Simulation summary

We ran rev-vdW-DF2 on the step in which adsorbed HCOOH and adsorbed Br react to give adsorbed HCOO and adsorbed HBr on Mo(321) (remark: this method missed its lab check) and found that its ΔE‡ from the separately adsorbed reactants is 1.47 eV.
When the reaction H2O* + F* → HF* + OH* on Ru(0001) is calculated with RPBE//rev-vdW-DF2 (remark: a lower minimum lies just before the saddle), the ΔE‡ from the separately adsorbed reactants is 0.32 eV.
We ran optB88-vdW//rev-vdW-DF2 on the reaction CH2C(O)CHC(CH2)O* + O* → CH2C(O)CHC(CH)O* + OH* on Rh(211) (remark: the same calculation in rev-vdW-DF2 missed its lab check) and found that its ΔE‡ from the separately adsorbed reactants is 1.49 eV.
When the reaction Ir(acac)(CO)2* + O* → Ir(CO)2* + CH3C(O)2CHC(CH3)O* on Ir(211) (acac: acetylacetonate) is calculated with rev-vdW-DF2 (remark: this method missed its lab check; the saddle is only one stage's, and another may be higher; DFT didn't follow the whole path; the saddle is mainly another motion than the bond's breaking), the ΔE‡ from the separately adsorbed reactants is 2.27 eV.